Simulation summary

Compound & Case & Method & Remark & Core-electron binding energy shift ΔCEBE of In 3d from the In mean in the defect-free film [eV] \\
\hline
amorphous indium-zinc oxide (2:1 In:Zn) & In atom (neighbours O at 2.07, 2.07, 2.20, 2.23, 2.35 and 2.38 Å; nearest metal Zn at 3.21 Å; 2.74 Å from the defect) at interstitial H (charge +1; as a hydroxyl; nearest metals In at 2.6 Å, Zn at 2.6 Å, In at 2.7 Å, In at 3.1 Å and In at 3.2 Å) & HSE06 ΔSCF on r2SCAN geometries & not checked against measurements; a learned potential made the glass; includes a lasting rearrangement of the glass; without the cell's charged background, about 0.2 eV higher per unit of positive charge & 0.00 \\